H_i close to the Si(001)–Si₃N₄ boundary, 0.5 Å into the Si from interface 1, bonded to 1 N at charge +1, bonded to 1 Si at charge -1 by HSE06 (remark: one site in one model; its depth differs with its charge) -> net magnetic moment (spin only) in charge state -1 0.00 μ_B, d_min of the H atom (bond to Si, q = -1) 1.5 Å, intrinsic atomic orbital (IAO) partial charge of H in charge state -1 -0.24 e
As dangling bond (backed by one Al, one Ga and one In) with added Cl near the interface of Al2O3 on As-terminated In0.5Ga0.5As(001), 0.8 Å inside In₀.₅Ga₀.₅As from interface 2, where its bottom As-terminated (001) surface meets Al₂O₃ by HSE06 (remark: one site in one model) -> net magnetic moment (spin only) in charge state 0 0.00 μ_B, d_min of the Cl atom (bond to As, q = 0) 2.267 Å, intrinsic atomic orbital (IAO) partial charge of Cl in charge state 0 -0.18 e
an O vacancy with 2 N in place of 2 O beside it near the interface of amorphous Al2O3 on amorphous InGaZnO4, 0.2 Å into the amorphous InGaZnO4 from interface 1 by HSE06 (remark: one site in one model; the defect moves or rebonds away from this site) -> net magnetic moment (spin only) in charge state +3 1 μ_B, maximum Hirshfeld spin moment on a single atom (N), charge state +3 0.42 μ_B
atomic chlorine (one atom) on a free-standing pristine two-layer sheet of hexagonal SiO₂, at its deepest site by r2SCAN+rVV10 -> net magnetic moment 1 μ_B
H interstitial near the interfaces of a HfO₂/SiO₂/Si(001) gate stack, Δz = 6.5 Å into Si from interface 1 (top (001) face, Si against SiO₂), 2 Si bonded in the +1 state, 1 Si in the -1 state by HSE06 (remark: one site in one model) -> net magnetic moment (spin only) in charge state -1 0.00 μ_B, d_min of the H atom (bond to Si, q = -1) 1.725 Å, intrinsic atomic orbital (IAO) partial charge of H in charge state -1 -0.25 e
Mo on Zr's site in free-standing monolayer 1T-ZrS2 by HSE06 (remark: such sites, shapes and spins missed their lab check) -> total spin magnetisation (q = +2) 0.0 μ_B, distance from Mo to the nearest S atom, charge state q = +2 2.24 Å, Bader charge on Mo (q = +2) 1.77 e, total spin magnetisation (q = +1) 1 μ_B, distance from Mo to the nearest S atom, charge state q = +1 2.20 Å, Bader charge on Mo (q = +1) 1.69 e
H interstitial near the nitrided SiO₂/4H-SiC interface on the polar (0001) and (000-1) faces, 1.0 Å into the amorphous SiO2 from interface 2, the C face, (000-1), of 4H-SiC against nitrided SiO2, bonded to 1 O at charge +1, bonded to 1 O at charge -1 by HSE06 (remark: one site in one model; the H stays a proton, with its electrons on the stack's own atoms) -> net magnetic moment (spin only) in charge state -1 0.00 μ_B, d_min of the H atom (bond to O, q = -1) 1.031 Å, intrinsic atomic orbital (IAO) partial charge of H in charge state -1 0.35 e
W adatom on a freestanding 2H-MoS₂ monolayer by HSE06 (remark: the same atoms are lower as another defect; the spin is unsure; such sites, shapes and spins missed their lab check) -> total spin magnetisation (q = +1) 1 μ_B
O_i close to the Si(001)–Si₄O₅N₂ boundary, 0.5 Å into the amorphous Si4O5N2 from interface 2, bonded to 2 Si at charge 0 by HSE06 (remark: one site in one model; the defect moves or rebonds away from this site) -> net magnetic moment (spin only) in charge state 0 0.00 μ_B, d_min of the O atom (bond to Si, q = 0) 1.611 Å, intrinsic atomic orbital (IAO) partial charge of O in charge state 0 -0.90 e
SiO₂ on Si(001), model 2, Si dangling bond (backed by three Si, a model of the Pb1 centre) near the interface, at a depth of 1.1 Å in the Si from interface 2 by HSE06 (remark: one site in one model) -> net magnetic moment (spin only) in charge state -1 0.00 μ_B, nearest-neighbour distance of the Si atom (Si–Si), q = -1 2.348 Å, intrinsic atomic orbital (IAO) partial charge of Si in charge state -1 -0.38 e
V_O–2H complex near the a-Al₂O₃/bixbyite In₂O₃(001) interface, 0.0 Å inside the bixbyite In₂O₃ layer, measured from interface 1 by HSE06 (remark: one site in one model; the passivant doesn't stay bonded at the defect; its depth differs with its charge) -> net magnetic moment (spin only) in charge state +3 1 μ_B, maximum Hirshfeld spin moment on a single atom (Al), charge state +3 0.24 μ_B
O vacancy with added N near the interface of orthorhombic Hf0.5Zr0.5O2(100) on amorphous SiO2, 0.3 Å deep in the o-phase Hf₀.₅Zr₀.₅O₂, relative to interface 1 by HSE06 (remark: one site in one model) -> net magnetic moment (spin only) in charge state 0 1 μ_B, d_min of the N atom (bond to Si, q = 0) 1.693 Å, intrinsic atomic orbital (IAO) partial charge of N in charge state 0 -0.74 e, maximum Hirshfeld spin moment on a single atom (N), charge state 0 0.72 μ_B
an O vacancy with added N near the interface of amorphous Al2O3 on amorphous InGa3Zn2O8, 0.8 Å into the amorphous InGa3Zn2O8 from interface 2 by HSE06 (remark: one site in one model) -> net magnetic moment (spin only) in charge state +3 0.00 μ_B, d_min of the N atom (bond to O, q = +3) 1.206 Å, intrinsic atomic orbital (IAO) partial charge of N in charge state +3 -0.05 e
oxygen adatom on a single layer of GaSe in vacuum, with no substrate by HSE06 (remark: the same atoms are lower as another defect; such sites, shapes and spins missed their lab check) -> total spin magnetisation (q = 0) 0.0 μ_B, distance from O to the nearest Se atom, charge state q = 0 1.74 Å, h_O above the outer atomic plane (q = 0) 0.34 Å, Bader charge on O (q = 0) -1.15 e, total spin magnetisation (q = -1) 1 μ_B, distance from O to the nearest Se atom, charge state q = -1 1.75 Å
Se-substitutional Y in freestanding ML 2H-MoSe₂ by HSE06 (remark: such sites, shapes and spins missed their lab check) -> total spin magnetisation (q = +1) 2 μ_B, distance from Y to the nearest Mo atom, charge state q = +1 2.97 Å, Bader charge on Y (q = +1) 1.66 e, total spin magnetisation (q = 0) 1 μ_B, distance from Y to the nearest Mo atom, charge state q = 0 2.85 Å, Bader charge on Y (q = 0) 1.58 e
oxygen vacancy with incorporated sulfur near the interface between amorphous Al₂O₃ and the amorphous In₃GaZn₂O₈ beneath it, at a depth of 0.4 Å in amorphous Al₂O₃ from interface 1 by HSE06 (remark: one site in one model) -> net magnetic moment (spin only) in charge state 0 0.00 μ_B, d_min of the S atom (bond to Al, q = 0) 2.331 Å, intrinsic atomic orbital (IAO) partial charge of S in charge state 0 -0.42 e